First-principles data

Crystal; Space group; Case; Theory; Remark; Result
wurtzite GaN; -; Ga-on-N antisite (Ga(N)), charge +1, spin 3/2, about C3v symmetry, nucleus: Ga with 3 N at 1.92 Å and 1 Ga at 2.34 Å, 2.34 Å from the atom with the most spin; HSE06; -; "⁶⁹Ga quadrupolar coupling constant CQ 38.3 MHz; η_EFG 0.00; spin density integrated over the atom's Voronoi cell 0.185 electrons; s-projected spin magnetization within the atom's PAW sphere 0.011 electrons; site-projected net spin of p character (PAW sphere) 0.095 electrons; integrated d spin density inside the atomic PAW sphere 0.029 electrons"
β-Ga2O3; -; C–N defect pair (C(O)–N(O)), charge 0, spin 1/2, on the O site with 3 Ga at a mean 1.87 Å and the O site with 3 Ga at a mean 1.87 Å, about Cs symmetry, nucleus: Ga with 5 O at 1.95 to 2.21 Å and 1 C at 2.01 Å, 2.01 Å from the atom with the most spin; r²SCAN on HSE06 geometries; this charge is never the stable one; "⁶⁹Ga quadrupolar coupling constant CQ -42.2 MHz; spin density integrated over the atom's Voronoi cell -0.005 electrons"
InGaZnO4; P2/m, No. 10; Pt replacing Ga (Pt(Ga)), Ga and Zn ordered in rows, charge +2, spin 1/2, about C1 symmetry, nucleus: Ga with 5 O at 1.85 to 2.17 Å, 3.45 Å from the atom with the most spin; r²SCAN on HSE06 geometries; -; "⁶⁹Ga quadrupolar coupling constant CQ 20.1 MHz; spin density integrated over the atom's Voronoi cell 0.010 electrons"